First-principles data

wurtzite ZnO(0001) hydroxylated with 5.6 bridging OH per nm², after adsorption of 1.8 HF per nm², 1.08 nm² surface cell
functional: r2SCAN+rVV10
remark: a rebuilt layer, which a real surface needn't reach; from a provisional projection; the polar slab has an unscreened field
mean ICOHP of the intact O–Zn back bonds before modification, for surface O bonded to 1 H of the added atoms: -1.41 eV
back-bond strength as mean ICOHP after modification, intact O–Zn bonds of surface O bonded to 1 added H: -1.60 eV